First-principles data

amorphous In-Ga mixed oxide with a molar In-to-Ga ratio of 2:1, O atom (neighbours Ga at 1.86 Å (which has 4 O), In at 2.11 Å (5 O), In at 2.11 Å (6 O); 2.78 Å from the defect) at an O vacancy (charge +2; the missing O was bonded to 3 In and 1 Ga; nearest metals In at 2.4 Å, Ga at 2.5 Å, In at 2.5 Å, In at 2.6 Å and Ga at 3.3 Å) / LAK on r²SCAN geometries (remark: such values missed their lab check; a learned potential made the glass; includes a lasting rearrangement of the glass) / ¹⁷O QCC (C_Q): 4.72 MHz / η_Q: 0.67